Simulation summary

When an O atom (bonded to 1 Ga and 2 Zn; 2.42 Å from the defect) at interstitial H (charge -1; as H on metal; nearest metals Zn at 1.6 Å, Ga at 1.8 Å, Ga at 2.9 Å, Zn at 3.1 Å and Zn at 3.2 Å) in amorphous GaZnO_x (Ga/Zn = 2/1) is calculated with r²SCAN (remark: such values missed their lab check; a learned potential made the glass; usually not the lowest form at this charge), the ¹⁷O quadrupolar coupling constant C_Q is -3.23 MHz and the quadrupolar asymmetry parameter ηQ is 0.31.

We ran LAK on r²SCAN geometries on an O atom (bonded to 2 In and 2 Zn; 3.05 Å from the defect) at interstitial H (charge +1; as a hydroxyl; nearest metals In at 2.6 Å, In at 2.7 Å, In at 2.7 Å, In at 2.8 Å and In at 2.9 Å) in amorphous InZnO_x (In/Zn = 1/1) (remark: such values missed their lab check; a learned potential made the glass) and found that its ¹⁷O quadrupolar coupling constant C_Q is 1.19 MHz.

We ran LAK on r²SCAN geometries on an O atom (bonded to 1 In and 2 Ga; 2.87 Å from the defect) at interstitial H (charge -1; as H on metal; nearest metals Ga at 1.5 Å, In at 2.7 Å, Ga at 2.8 Å, Ga at 3.5 Å and Ga at 3.6 Å) in amorphous In-Ga oxide (In:Ga = 1:2) (remark: such values missed their lab check; a learned potential made the glass; usually not the lowest form at this charge; includes a lasting rearrangement of the glass) and found that its ¹⁷O quadrupolar coupling constant C_Q is 4.26 MHz.

We ran LAK on r²SCAN geometries on an O atom (bonded to 1 In, 1 Ga and 2 Zn; 3.27 Å from the defect) at an O vacancy (charge +2; the missing O was bonded to 1 Ga and 2 Zn; nearest metals Zn at 2.1 Å, Ga at 2.1 Å, Zn at 2.9 Å, In at 2.9 Å and Ga at 3.1 Å) in amorphous InGaZnO4 (cooled at 3 K/ps) (remark: such values missed their lab check; a learned potential made the glass; includes a lasting rearrangement of the glass) and found that its ¹⁷O quadrupolar coupling constant C_Q is 3.08 MHz.

We ran r²SCAN on an O atom (bonded to 2 In and 2 Zn; 3.95 Å from the defect) at interstitial H (charge -1; as H on metal; nearest metals In at 1.8 Å, In at 1.9 Å, In at 2.8 Å, Ga at 3.1 Å and In at 3.5 Å) in amorphous In-Ga-Zn oxide (In:Ga:Zn = 5:1:6) (remark: such values missed their lab check; a learned potential made the glass; usually not the lowest form at this charge; includes a lasting rearrangement of the glass; the sign means little, as η is near 1) and found that its ¹⁷O quadrupolar coupling constant C_Q is 2.55 MHz and its quadrupolar asymmetry parameter ηQ is 0.93.

When an O atom (bonded to 3 Ga; 3.43 Å from the defect) at an O vacancy holding one H (charge -1; as H on metal; the missing O was bonded to 3 Ga; nearest metals Ga at 1.5 Å, Ga at 1.8 Å, Ga at 2.2 Å, Ga at 3.3 Å and Ga at 3.4 Å) in Ga₂O₃ (amorphous) is calculated with r²SCAN (remark: such values missed their lab check; a learned potential made the glass; metals trap two of the electrons), the ¹⁷O quadrupolar coupling constant C_Q is 5.41 MHz and the quadrupolar asymmetry parameter ηQ is 0.42.

When an O atom (bonded to 1 Ga and 2 Zn; 2.86 Å from the defect) at an O vacancy holding one H (charge +1; as H on metal; the missing O was bonded to 1 Ga and 3 Zn; nearest metals Zn at 1.7 Å, Zn at 2.1 Å, Zn at 2.2 Å, Ga at 3.0 Å and Zn at 3.4 Å) in amorphous GaZnO_x (Ga/Zn = 1/5) is calculated with HSE06 on r²SCAN geometries (remark: such values missed their lab check; a learned potential made the glass; the sign means little, as η is near 1), the ¹⁷O quadrupolar coupling constant C_Q is 2.99 MHz.

When an O atom (bonded to 3 In and 1 Ga; 2.55 Å from the defect) at interstitial H (charge +1; as a hydroxyl; nearest metals Ga at 2.5 Å, In at 2.6 Å, Ga at 2.6 Å, In at 2.7 Å and In at 2.8 Å) in amorphous In-Ga-Zn oxide (In:Ga:Zn = 3:2:1) is calculated with r²SCAN (remark: such values missed their lab check; a learned potential made the glass), the ¹⁷O quadrupolar coupling constant C_Q is 2.22 MHz and the quadrupolar asymmetry parameter ηQ is 0.47.

When an O atom (neighbours Ga at 1.84 Å (which has 4 O), Ga at 1.88 Å (4 O), In at 2.26 Å (6 O); 3.8 Å from the defect) at an O vacancy holding one H (charge +1; as H on metal; the missing O was bonded to 3 Ga; nearest metals Ga at 1.5 Å, Ga at 1.9 Å, Ga at 3.4 Å, Ga at 3.6 Å and Ga at 3.6 Å) in amorphous InGaO_x (In/Ga = 1/5) is calculated with r²SCAN (remark: such values missed their lab check; a learned potential made the glass; includes a lasting rearrangement of the glass; the sign means little, as η is near 1), the ¹⁷O quadrupolar coupling constant C_Q is 3.98 MHz and the quadrupolar asymmetry parameter ηQ is 0.98.

When an O atom (bonded to 1 In and 3 Zn; 3.19 Å from the defect) at an O vacancy holding two H (charge +2; as one H on metal and a hydroxyl; the missing O was bonded to 2 In and 2 Zn; nearest metals Zn at 1.9 Å, In at 2.4 Å, Zn at 2.7 Å, In at 2.7 Å and Zn at 3.1 Å) in amorphous InZnO_x (In/Zn = 1/2) is calculated with LAK on r²SCAN geometries (remark: such values missed their lab check; a learned potential made the glass), the ¹⁷O quadrupolar coupling constant C_Q is -2.82 MHz.

We ran HSE06 on r²SCAN geometries on an O atom (bonded to 2 In and 1 Ga; 2.89 Å from the defect) at interstitial H (charge -1; as a hydroxyl; nearest metals Ga at 2.5 Å, In at 2.6 Å, In at 2.7 Å, Ga at 2.8 Å and In at 3.5 Å) in amorphous In-Ga oxide (In:Ga = 2:1) (remark: such values missed their lab check; a learned potential made the glass; it may ionize in a larger cell; metals trap two of the electrons, and in HSE06 such forms are almost never as stable as charge +1) and found that its ¹⁷O quadrupolar coupling constant C_Q is 6.11 MHz.

When an O atom (bonded to 1 In and 2 Ga at 1.86 to 2.05 Å) in amorphous 3:1:1 indium-gallium-zinc oxide (defect-free, quenched sample 7) is calculated with HSE06 on r²SCAN geometries (remark: such values missed their lab check; a learned potential made the glass), the ¹⁷O quadrupolar coupling constant C_Q is 6.23 MHz.

We ran LAK on r²SCAN geometries on an O atom (neighbours Zn at 1.89 Å (which has 4 O), Zn at 1.95 Å (4 O), Zn at 1.97 Å (4 O), Zn at 2.07 Å (4 O); 3.86 Å from the defect) at an O vacancy (charge 0; the missing O was bonded to 2 In and 2 Zn; nearest metals In at 1.5 Å, Zn at 2.0 Å, In at 2.5 Å, Zn at 2.5 Å and Zn at 3.3 Å) in amorphous InZnO_x (In/Zn = 1/5) (remark: such values missed their lab check; a learned potential made the glass; includes a lasting rearrangement of the glass) and found that its ¹⁷O quadrupolar coupling constant C_Q is 1.28 MHz and its quadrupolar asymmetry parameter ηQ is 0.77.

We ran HSE06 on r²SCAN geometries on an O atom (bonded to 3 Ga; 3.02 Å from the defect) at interstitial H (charge -1; as a hydroxyl; nearest metals Ga at 2.4 Å, Ga at 2.5 Å, Ga at 2.6 Å, Ga at 3.1 Å and Ga at 3.2 Å) in amorphous GaZnO_x (Ga/Zn = 5/1) (remark: such values missed their lab check; a learned potential made the glass; metals trap two of the electrons; includes a lasting rearrangement of the glass) and found that its ¹⁷O quadrupolar coupling constant C_Q is 5.99 MHz.

We ran HSE06 on r²SCAN geometries on an O atom (bonded to 2 In and 1 Ga; 2.66 Å from the defect) at interstitial H (charge -1; as H on metal; nearest metals Ga at 1.6 Å, Ga at 1.8 Å, Ga at 2.8 Å, In at 3.0 Å and Ga at 3.2 Å) in amorphous 1:2:1 indium-gallium-zinc oxide (remark: such values missed their lab check; a learned potential made the glass; usually not the lowest form at this charge) and found that its ¹⁷O quadrupolar coupling constant C_Q is 3.92 MHz.

We ran r²SCAN on an O atom (bonded to 1 Ga and 3 Zn at 1.88 to 2.09 Å) in amorphous 1:3:6 indium-gallium-zinc oxide (defect-free, quenched sample 5) (remark: such values missed their lab check; a learned potential made the glass) and found that its ¹⁷O quadrupolar coupling constant C_Q is 2.86 MHz and its quadrupolar asymmetry parameter ηQ is 0.42.

When an O atom (bonded to 2 In and 1 Ga; 3.10 Å from the defect) at interstitial H (charge -1; as H on metal; nearest metals In at 1.8 Å, Ga at 2.3 Å, In at 2.9 Å, In at 2.9 Å and In at 3.7 Å) in amorphous 10:1:1 indium-gallium-zinc oxide is calculated with LAK on r²SCAN geometries (remark: such values missed their lab check; a learned potential made the glass; usually not the lowest form at this charge), the ¹⁷O quadrupolar coupling constant C_Q is 4.84 MHz.

When an O atom (bonded to 2 Ga and 1 Zn; 3.16 Å from the defect) at interstitial H (charge -1; as H on metal; nearest metals Zn at 1.6 Å, Ga at 1.8 Å, Zn at 2.4 Å, Ga at 3.0 Å and Zn at 3.1 Å) in amorphous Ga-Zn oxide (Ga:Zn = 1:1) is calculated with HSE06 on r²SCAN geometries (remark: such values missed their lab check; a learned potential made the glass; usually not the lowest form at this charge), the ¹⁷O quadrupolar coupling constant C_Q is 5.15 MHz.

We ran LAK on r²SCAN geometries on an O atom (bonded to 3 In and 1 Ga; 3.38 Å from the defect) at an O vacancy holding one H (charge +1; as H on metal; the missing O was bonded to 1 Ga and 3 Zn; nearest metals Zn at 1.8 Å, Zn at 2.0 Å, Zn at 2.3 Å, Ga at 2.9 Å and Zn at 3.4 Å) in amorphous 2:1:3 indium-gallium-zinc oxide (remark: such values missed their lab check; a learned potential made the glass) and found that its ¹⁷O quadrupolar coupling constant C_Q is -2.29 MHz.

We ran HSE06 on r²SCAN geometries on an O atom (bonded to 2 Ga at 1.77 to 1.79 Å) in amorphous InGaO_x (In/Ga = 1/1) (defect-free, quenched sample 8) (remark: such values missed their lab check; a learned potential made the glass) and found that its ¹⁷O quadrupolar coupling constant C_Q is -5.71 MHz.

When an O atom (bonded to 1 Ga and 3 Zn; 2.50 Å from the defect) at interstitial H (charge -1; as a hydroxyl; nearest metals Zn at 2.6 Å, Zn at 2.6 Å, In at 2.6 Å, In at 2.6 Å and Ga at 2.7 Å) in amorphous In-Ga-Zn oxide (In:Ga:Zn = 5:1:3) is calculated with r²SCAN (remark: such values missed their lab check; a learned potential made the glass; metals trap two of the electrons, and in HSE06 such forms are almost never as stable as charge +1; includes a lasting rearrangement of the glass), the ¹⁷O quadrupolar coupling constant C_Q is 3.23 MHz and the quadrupolar asymmetry parameter ηQ is 0.49.

When an O atom (bonded to 2 In, 1 Ga and 1 Zn; 3.47 Å from the defect) at an O vacancy holding one H (charge -1; as H on metal; the missing O was bonded to 2 Ga; nearest metals Ga at 1.9 Å, Ga at 2.3 Å, Zn at 2.6 Å, Ga at 2.9 Å and Zn at 3.0 Å) in amorphous 1:4:1 indium-gallium-zinc oxide is calculated with HSE06 on r²SCAN geometries (remark: such values missed their lab check; a learned potential made the glass; metals trap two of the electrons, and in HSE06 such forms are almost never as stable as charge +1), the ¹⁷O quadrupolar coupling constant C_Q is -3.52 MHz.

We ran HSE06 on r²SCAN geometries on an O atom (bonded to 1 In and 3 Zn; 3.27 Å from the defect) at interstitial H (charge +1; as a hydroxyl; nearest metals Zn at 2.2 Å, Zn at 2.3 Å, Zn at 2.5 Å, Zn at 2.7 Å and Zn at 2.7 Å) in amorphous InZnO_x (In/Zn = 1/3) (remark: such values missed their lab check; a learned potential made the glass) and found that its ¹⁷O quadrupolar coupling constant C_Q is -2.10 MHz.

We ran r²SCAN on an O atom (bonded to 2 In, 1 Ga and 1 Zn; 3.18 Å from the defect) at interstitial H (charge -1; as a hydroxyl; nearest metals In at 2.6 Å, Zn at 2.6 Å, Zn at 2.6 Å, In at 2.7 Å and In at 2.8 Å) in amorphous 2:1:2 indium-gallium-zinc oxide (remark: such values missed their lab check; a learned potential made the glass; it may ionize in a larger cell; metals trap two of the electrons, and in HSE06 such forms are almost never as stable as charge +1) and found that its ¹⁷O quadrupolar coupling constant C_Q is -3.71 MHz and its quadrupolar asymmetry parameter ηQ is 0.60.